DFT results

Within PBEsol on r2SCAN geometries, the neutral Os vacancy (VOs) in cubic OsAl [Pm3̄m] (remark: not checked against measurements) is found to have an E_f (bulk Os reference) of 1.39 eV.
interstitial O in the near-interface region of the Al₂SiO₅/GaN(0001) system (5.4 Å into the GaN from interface 2, the N face, (000-1), of GaN against Al2SiO5, bonded to 4 Ga at charge +2, bonded to 3 Ga at charge -2, Fermi level at the VBM of GaN, against O2 molecules) was studied in r2SCAN (remark: one site in one model; not checked against measurements), where its formation energy of the defect with charge q = 0 equals 1.69 eV, its formation energy of the defect with charge q = -1 equals 4.44 eV and its formation energy of the defect with charge q = -2 equals 6.08 eV.
a single oxygen vacancy near the interface between (100)-oriented orthorhombic HfO₂ and the amorphous Al₂O₃ beneath it (0.1 Å into the orthorhombic HfO2 from interface 2, at a site bonded to 1 Al + 2 Hf, Fermi level at the VBM of orthorhombic HfO2, against O2 molecules) was studied in HSE06 (remark: one site in one model; includes a wider rearrangement of the stack; not checked against measurements), where its formation energy of the defect with charge q = -2 equals 17.24 eV.
interstitial O in amorphous In-Ga-Zn oxide (In:Ga:Zn = 3:2:1) (at a site where it rests at charge 0 as a peroxide ion, with O bonded to Ga at 1.89 Å, Ga at 2.06 Å, and O bonded to Ga at 2.08 Å, In at 2.15 Å, In at 2.34 Å, Fermi level at the conduction band minimum, against ½O2) was studied in DD-PBE0 (remark: a learned potential made the glass; not checked against measurements, and a related check on crystals missed; a single hole may be bound too weakly; one site in one model), where its formation energy at charge -1 equals 0.08 eV.